Calculated properties

Within r2SCAN, MnAu8Ga2 [P-1, no. 2] is found to have a per-atom electron population of the occupied Mn(3d) states of 5.4, an EF-referenced center of mass of the occupied Mn 3d partial DOS of -3.66 eV, a per-atom electron population of the occupied Au(5d) states of 9.7, an EF-referenced center of mass of the occupied Au 5d partial DOS of -4.75 eV, a per-atom electron population of the occupied Ga(4s) states of 1.4 and an EF-referenced center of mass of the occupied Ga 4s partial DOS of -6.97 eV.
K3Nb8O21 [P6_3/mcm, no. 193] was studied in r2SCAN, where its per-atom electron population of the occupied K(3p) states equals 6.0, its EF-referenced center of mass of the occupied K 3p partial DOS equals -14.30 eV, its per-atom electron population of the occupied Nb(4d) states equals 2.5, its EF-referenced center of mass of the occupied Nb 4d partial DOS equals -6.62 eV, its per-atom electron population of the occupied O(2p) states equals 4.9 and its EF-referenced center of mass of the occupied O 2p partial DOS equals -5.35 eV.
Within r2SCAN, NdAuPb [P6_3/mmc, no. 194] is found to have a per-atom electron population of the occupied Pb(6p) states of 3.1 and an EF-referenced center of mass of the occupied Pb 6p partial DOS of -2.51 eV.
Within r2SCAN, Ba3MgIn2 [P4/mmm, no. 123] is found to have a per-atom electron population of the occupied Ba(5p) states of 6.0, an EF-referenced center of mass of the occupied Ba 5p partial DOS of -14.13 eV, a per-atom electron population of the occupied In(5s) states of 1.7, an EF-referenced center of mass of the occupied In 5s partial DOS of -5.00 eV, a per-atom electron population of the occupied In(5p) states of 2.7 and an EF-referenced center of mass of the occupied In 5p partial DOS of -0.97 eV.
LaIr4Ge6 [I-42m] was studied in r2SCAN, where its per-atom electron population of the occupied La(5d) states equals 2.1, its EF-referenced center of mass of the occupied La 5d partial DOS equals -3.94 eV, its per-atom electron population of the occupied La(4f) states equals 0.2, its EF-referenced center of mass of the occupied La 4f partial DOS equals -2.56 eV, its per-atom electron population of the occupied Ir(5d) states equals 8.0 and its EF-referenced center of mass of the occupied Ir 5d partial DOS equals -3.97 eV.
CoRuSb4 [P2/m] was studied in r2SCAN, where its per-atom electron population of the occupied Sb(5p) states equals 3.2 and its antimony 5p band centre (filled states only, valence band top at zero) equals -3.34 eV.
Within r2SCAN, NiAu6Zn12 [R-3m] is found to have a per-atom electron population of the occupied Ni(3d) states of 9.1, an EF-referenced center of mass of the occupied Ni 3d partial DOS of -1.84 eV, a per-atom electron population of the occupied Au(5d) states of 9.8, an EF-referenced center of mass of the occupied Au 5d partial DOS of -5.02 eV, a per-atom electron population of the occupied Zn(3d) states of 10 and an EF-referenced center of mass of the occupied Zn 3d partial DOS of -7.76 eV.
Within r2SCAN, Hf2ZrNiIr2Al3 [Amm2] is found to have a per-atom electron population of the occupied Hf(5d) states of 3.0, an EF-referenced center of mass of the occupied Hf 5d partial DOS of -2.96 eV, a per-atom electron population of the occupied Zr(4d) states of 3.0, an EF-referenced center of mass of the occupied Zr 4d partial DOS of -2.78 eV, a per-atom electron population of the occupied Ni(3d) states of 8.9 and an EF-referenced center of mass of the occupied Ni 3d partial DOS of -2.34 eV.
Within r2SCAN, Ba8Cu2Ag [C2/m] is found to have a per-atom electron population of the occupied Ba(5p) states of 6.0, an EF-referenced center of mass of the occupied Ba 5p partial DOS of -14.72 eV, a per-atom electron population of the occupied Cu(3d) states of 9.9, an EF-referenced center of mass of the occupied Cu 3d partial DOS of -3.00 eV, a per-atom electron population of the occupied Ag(4d) states of 9.9 and an EF-referenced center of mass of the occupied Ag 4d partial DOS of -5.20 eV.
CsRb2NpCl6 [P2_1/c, no. 14] was studied in r2SCAN+U, where its per-atom electron population of the occupied Cs(5p) states equals 6.0, its cesium 5p band centre (filled states only, valence band top at zero) equals -8.17 eV, its per-atom electron population of the occupied Rb(4p) states equals 6.0, its rubidium 4p band centre (filled states only, valence band top at zero) equals -10.77 eV, its per-atom electron population of the occupied Np(6d) states equals 1.7 and its per-atom electron population of the occupied Np(5f) states equals 4.2.
Within r2SCAN+rVV10, La4GaSe3 [Pm-3m, no. 221] is found to have a per-atom electron population of the occupied La(5d) states of 2.1, an EF-referenced center of mass of the occupied La 5d partial DOS of -2.72 eV, a per-atom electron population of the occupied La(4f) states of 0.2, an EF-referenced center of mass of the occupied La 4f partial DOS of -2.32 eV, a per-atom electron population of the occupied Ga(4s) states of 1.2 and an EF-referenced center of mass of the occupied Ga 4s partial DOS of -5.60 eV.
Within r2SCAN, LaYPt4Sn2 [P-6m2, no. 187] is found to have a per-atom electron population of the occupied La(5d) states of 2.1, an EF-referenced center of mass of the occupied La 5d partial DOS of -2.78 eV, a per-atom electron population of the occupied La(4f) states of 0.2, an EF-referenced center of mass of the occupied La 4f partial DOS of -2.32 eV, a per-atom electron population of the occupied Y(4d) states of 2.0 and an EF-referenced center of mass of the occupied Y 4d partial DOS of -2.99 eV.
Within r2SCAN, Ti2Ni9Sb [P4/mmm, no. 123] is found to have a per-atom electron population of the occupied Sb(5p) states of 3.6 and an EF-referenced center of mass of the occupied Sb 5p partial DOS of -5.52 eV.
Within r2SCAN+rVV10, AgB2AsO6 [C2/c, no. 15] is found to have a per-atom electron population of the occupied As(4p) states of 1.3, an arsenic 4p band centre (filled states only, valence band top at zero) of -6.00 eV, a per-atom electron population of the occupied O(2p) states of 4.9 and an oxygen 2p band centre (filled states only, valence band top at zero) of -4.19 eV.
Within r2SCAN+rVV10, LiTlCeBr6 [P-31c] is found to have a per-atom electron population of the occupied Br(4p) states of 5.3 and a bromine 4p band centre (filled states only, valence band top at zero) of -1.83 eV.
Within r2SCAN+rVV10, Ba2MnP2 [Ibam, no. 72] is found to have a per-atom electron population of the occupied Ba(5p) states of 6.0, a barium 5p band centre (filled states only, valence band top at zero) of -13.23 eV, a per-atom electron population of the occupied Mn(3d) states of 5.5, a manganese 3d band centre (filled states only, valence band top at zero) of -2.55 eV, a per-atom electron population of the occupied P(3p) states of 4.8 and a phosphorus 3p band centre (filled states only, valence band top at zero) of -1.67 eV.
TiV4Mo3 [P4/mmm, no. 123] was studied in r2SCAN, where its per-atom electron population of the occupied Ti(3d) states equals 2.9, its EF-referenced center of mass of the occupied Ti 3d partial DOS equals -1.47 eV, its per-atom electron population of the occupied V(3d) states equals 3.9, its EF-referenced center of mass of the occupied V 3d partial DOS equals -1.51 eV, its per-atom electron population of the occupied Mo(4d) states equals 5.4 and its EF-referenced center of mass of the occupied Mo 4d partial DOS equals -2.11 eV.
Within r2SCAN, LiAuO2 [I4122] is found to have a per-atom electron population of the occupied Au(5d) states of 8.8, a gold 5d band centre (filled states only, valence band top at zero) of -3.73 eV, a per-atom electron population of the occupied O(2p) states of 5.0 and an oxygen 2p band centre (filled states only, valence band top at zero) of -2.64 eV.
Within r2SCAN+rVV10, AgPd2Br6 [C2/c, no. 15] is found to have a per-atom electron population of the occupied Ag(4d) states of 9.7, a silver 4d band centre (filled states only, valence band top at zero) of -3.78 eV, a per-atom electron population of the occupied Pd(4d) states of 8.9, a palladium 4d band centre (filled states only, valence band top at zero) of -2.43 eV, a per-atom electron population of the occupied Br(4p) states of 5.3 and a bromine 4p band centre (filled states only, valence band top at zero) of -2.87 eV.
Sr3ScSn6 [R-3c, no. 167] was studied in r2SCAN, where its per-atom electron population of the occupied Sc(3d) states equals 1.8, its EF-referenced center of mass of the occupied Sc 3d partial DOS equals -1.47 eV, its per-atom electron population of the occupied Sn(5s) states equals 1.5, its EF-referenced center of mass of the occupied Sn 5s partial DOS equals -7.26 eV, its per-atom electron population of the occupied Sn(5p) states equals 3.1 and its EF-referenced center of mass of the occupied Sn 5p partial DOS equals -2.08 eV.
CsAgZnCl5 [C2/c, no. 15] was studied in r2SCAN+rVV10, where its per-atom electron population of the occupied Cl(3p) states equals 5.6 and its chlorine 3p band centre (filled states only, valence band top at zero) equals -1.96 eV.
AgIrCl2F4 [C2/m, no. 12] was studied in r2SCAN, where its per-atom electron population of the occupied Ag(4d) states equals 9.8, its EF-referenced center of mass of the occupied Ag 4d partial DOS equals -1.99 eV, its per-atom electron population of the occupied Ir(5d) states equals 6.4, its EF-referenced center of mass of the occupied Ir 5d partial DOS equals -4.19 eV, its per-atom electron population of the occupied Cl(3p) states equals 5.3 and its EF-referenced center of mass of the occupied Cl 3p partial DOS equals -3.00 eV.
Within r2SCAN, Y2RuGeSi [C2/m, no. 12] is found to have a per-atom electron population of the occupied Ge(4p) states of 3.0, an EF-referenced center of mass of the occupied Ge 4p partial DOS of -2.60 eV, a per-atom electron population of the occupied Si(3p) states of 2.8 and an EF-referenced center of mass of the occupied Si 3p partial DOS of -3.35 eV.
SrMg2In3 [Cmcm, no. 63] was studied in r2SCAN, where its per-atom electron population of the occupied In(5s) states equals 1.4, its EF-referenced center of mass of the occupied In 5s partial DOS equals -5.49 eV, its per-atom electron population of the occupied In(5p) states equals 2.8 and its EF-referenced center of mass of the occupied In 5p partial DOS equals -2.35 eV.
Within r2SCAN, TaNiRuIr [Pmmm, no. 47] is found to have a per-atom electron population of the occupied Ir(5d) states of 7.9 and an EF-referenced center of mass of the occupied Ir 5d partial DOS of -3.62 eV.
Within r2SCAN+rVV10, Rb3NaCe2Se6 [C2/m] is found to have a per-atom electron population of the occupied Rb(4p) states of 6.0, a rubidium 4p band centre (filled states only, valence band top at zero) of -10.06 eV, a per-atom electron population of the occupied Ce(5d) states of 2.1, a per-atom electron population of the occupied Ce(4f) states of 1.0, a cerium 4f band centre (filled states only, valence band top at zero) of -0.35 eV and a per-atom electron population of the occupied Se(4p) states of 4.8.
V3Mo3Ge2 [R32, no. 155] was studied in r2SCAN, where its per-atom electron population of the occupied Ge(4p) states equals 3.0 and its EF-referenced center of mass of the occupied Ge 4p partial DOS equals -4.04 eV.
beta-zinc pyrovanadate [C2/m, no. 12] was studied in r2SCAN, where its per-atom electron population of the occupied Zn(3d) states equals 9.9, its zinc 3d band centre (filled states only, valence band top at zero) equals -4.35 eV, its per-atom electron population of the occupied V(3d) states equals 2.9, its vanadium 3d band centre (filled states only, valence band top at zero) equals -3.59 eV, its per-atom electron population of the occupied O(2p) states equals 4.9 and its oxygen 2p band centre (filled states only, valence band top at zero) equals -2.68 eV.
Within r2SCAN, MgPd3In2 [P-3m1] is found to have a per-atom electron population of the occupied Pd(4d) states of 9.5, an EF-referenced center of mass of the occupied Pd 4d partial DOS of -3.25 eV, a per-atom electron population of the occupied In(5s) states of 1.1, an EF-referenced center of mass of the occupied In 5s partial DOS of -6.54 eV, a per-atom electron population of the occupied In(5p) states of 2.3 and an EF-referenced center of mass of the occupied In 5p partial DOS of -3.50 eV.
YFe2Al10 [Cmcm, no. 63] was studied in r2SCAN, where its per-atom electron population of the occupied Y(4d) states equals 2.3, its EF-referenced center of mass of the occupied Y 4d partial DOS equals -2.60 eV, its per-atom electron population of the occupied Fe(3d) states equals 7.2, its EF-referenced center of mass of the occupied Fe 3d partial DOS equals -1.58 eV, its per-atom electron population of the occupied Al(3p) states equals 2.2 and its EF-referenced center of mass of the occupied Al 3p partial DOS equals -4.02 eV.
Ra2PtCmO6 [Fm-3m] was studied in r2SCAN, where its per-atom electron population of the occupied O(2p) states equals 5.0 and its EF-referenced center of mass of the occupied O 2p partial DOS equals -2.74 eV.
Tl2UI4Br2 [C2/m, no. 12] was studied in r2SCAN+U, where its per-atom electron population of the occupied I(5p) states equals 5.2, its iodine 5p band centre (filled states only, valence band top at zero) equals -1.35 eV, its per-atom electron population of the occupied Br(4p) states equals 5.3 and its bromine 4p band centre (filled states only, valence band top at zero) equals -2.01 eV.